Simulation summary

[BEEF-vdW] ilmenite-type zinc metatitanate, Re_Zn, 1 of 8 replaced: net spin magnetic moment per cell = 1 μB, largest local magnetic moment (spin contribution) = 1.184 μB
[DFT (PBEsol)] CsNa2H2F [Immm], (010)-oriented surface, 6.9 Å thin film: valence band maximum below the vacuum level = 4.1 eV